Computed values

* La₃Ni₂Pd₂Si₄ (Immm): r2SCAN resistivity times mean free path along worst axis 21.3 ×10⁻¹⁶ Ω m²
* Ca₂LaRh (Pnma): r2SCAN resistivity times mean free path along worst axis 54.2 ×10⁻¹⁶ Ω m²
* Cu2FeBr6 (C2/c): r2SCAN+U+rVV10 resistivity times mean free path along worst axis 742 ×10⁻¹⁶ Ω m², spin polarisation of current 100 %
* Mg6Cu2Al (Immm): r2SCAN resistivity times mean free path along worst axis 18.2 ×10⁻¹⁶ Ω m²
* Ca₂CuAu₄Ge₃ (P-4m2): r2SCAN resistivity times mean free path along worst axis 24.1 ×10⁻¹⁶ Ω m²
* Sc₃Cu₂Al₄ (C2/m): r2SCAN resistivity times mean free path along worst axis 18.3 ×10⁻¹⁶ Ω m²
* Ba₃Pt₂Sb₄ (C2/m): r2SCAN+rVV10 resistivity times mean free path along worst axis 72.0 ×10⁻¹⁶ Ω m²
* Ca₂Cu₂SbP (P-6m2): r2SCAN resistivity times mean free path along worst axis 384 ×10⁻¹⁶ Ω m²